compound; space group; theory; remark; formation energy [eV/atom]
Cd2Sn2SiO8; C2/m; PBEsol+D3; doubtful: it includes the strain energy of another functional's geometry; -1.74
Ca3RuO6; C2/m; PBEsol; -; -2.27
TaNbV₂Cr₂; Imm2, no. 44; WC; doubtful: it includes the strain energy of another functional's geometry; -0.12
HfRhPdZn; I4̄m2, no. 119; PET-OMat-S (machine-learned potential); -; -0.76
Ir2Ge3; C2/c; PBEsol; -; -0.29
U₂Cr₃Si; P6₃/mmc, no. 194; MS0; doubtful: it includes the strain energy of another functional's geometry; 0.16
MgAg2MnO4; P2/m; PBEsol; -; -1.44
SrAg3; Pmmn; MACE-MPA-0 (machine-learned potential); -; -0.21